{"formula": "rhombohedral YI3", "sg": "R-3, no. 148", "xc": "r2SCAN's bands and phonons, by Fröhlich's formula", "Fröhlich parameter max(αe, αh) with r²SCAN phonons": 3.2}